At the HSE level, dipotassium dimolybdate (space group #2) shows a calculated E_gap of 4.79 eV.